Task: estimate the HSE06 result for a Sb-on-Sn substitution (SbSn) in As4BeCdSn2 [I-4] (site 2d at 0 0.5 0.75).
Answer: transition level above valence band (+1/0) 0.83 eV and transition level below conduction band (+1/0) 0.00 eV

Task: estimate the DD-RSH-CAM result for C on O's site in ZrP2O7 [Pnnm] (site 2c at 0 0.5 0) (remark: The perfect crystal gains by a distortion that a defect or a carrier set off in another calculation, so it is probably unstable at 0 K, and these numbers are for the undistorted form).
Answer: transition level above valence band (+2/0) 3.71 eV, transition level below conduction band (+2/0) 5.30 eV, transition level above valence band (0/-1) 6.11 eV, transition level below conduction band (0/-1) 2.91 eV, transition level above valence band (-1/-2) 6.64 eV and transition level below conduction band (-1/-2) 2.38 eV